r2SCAN predicts that a sheet of ScAlCl6 (+0.75% biaxial strain in its plane) has a conduction band minimum below the vacuum level of 4.11 eV.
LDA predicts that Ca₂RuPtO₆ in #12 has an electronic density of states near the Fermi level (within about 0.2 eV) of 0.450 states/eV per atom, a DOS spin polarization near EF of 4.79 % and a largest local magnetic moment (spin contribution) of 0.835 μ_B.
HSE06 predicts that Y₅Sc₃Bi₆As₂ in #166 (remark: doubtful: it includes the strain energy of another functional's geometry) has a heat of formation of -1.12 eV atom⁻¹.
BEEF-vdW predicts that ZnLuAlSe₄ in #82 (remark: without LO-TO splitting) has a highest phonon wavenumber at q = 0 (without LO–TO splitting) of 347 cm⁻¹.